DFT results

According to DFT-r2SCAN, an O atom (bonded to 1 In, 2 Ga and 1 Zn; 3.58 Å from the defect) at interstitial H (charge +1; as a hydroxyl; nearest metals Ga at 2.3 Å, Ga at 2.5 Å, In at 3.2 Å, Ga at 3.4 Å and In at 3.5 Å) in amorphous InGaZnO4 (cooled at 270 K/ps) (remark: not checked against measurements; a learned potential made the glass; includes a lasting rearrangement of the glass; without the cell's charged background, about 0.2 eV higher per unit of positive charge; with the core hole its sign may differ) has an O 1s binding energy shift in the initial-state approximation, relative to the O mean in the pristine film of 0.52 eV and an initial-state O 1s core-level shift (CLS) from the same atom's binding energy in the pristine structure of -0.20 eV. According to HSE06-D3(BJ)//r²SCAN+rVV10, the reaction O-H* + Ru(EtCp)2 → O-Ru(EtCp)* + EtCpH (Ru(EtCp)2 = bis(ethylcyclopentadienyl)ruthenium) at a full inhibitor layer of benzotriazole (bound by benzotriazole + OH* → C6H4N3* + H2O; 2.1 per nm²), less one molecule per cell, on amorphous SiO2 with 4.1 OH per nm² (1.45 nm² cell) (remark: not checked against measurements; one patch of a glass that a learned potential made; the reference layer relaxed to a lower form; the slab has a lower form) has a transition-state energy relative to the separated reactants of 0.93 eV, an activation energy Ea referenced to the adsorbed state of 1.87 eV, a reaction energy to the adsorbed products, relative to the separated reactants of 0.42 eV and an energy of the separated products relative to the separated reactants of 1.62 eV. At the HSE06 ΔSCF on r²SCAN+rVV10 geometries level, an N atom (bonded to 3 F, and to Hf of the surface) of intact adsorbed NF3 on hydroxylated monoclinic HfO2(-111) surface (2.3 terminal OH/nm², 2.3 bridging OH/nm²) (surface coverage 0.76 nm⁻²) (remark: its lab check passed, but had no case like this; at best metastable, as a reacted form is lower; less sure, as electrons probably drifted into a level that the hole pulls down) shows a N 1s binding energy (referenced to the vacuum level of the adsorbate-free surface, calibrated to one measured line) of 413.22 eV. At the r²SCAN+rVV10 level, the reaction PH3(g) + H* → PH2* + H2(g) (exchange with a surface group; the two bonds swap partners) at a surface Si atom on hydrogen-covered silicon (111) surface (1.15 nm² simulation cell) shows a R(P-Si) in the transition-state geometry, new bond of 2.47 Å, a d(H–H) at the TS (bond formed) of 1.14 Å, a R(P-H) in the transition-state geometry, bond broken of 1.57 Å, a R(Si-H) in the transition-state geometry, bond broken of 1.79 Å and a lower bound on the TS imaginary frequency of 1383 cm⁻¹.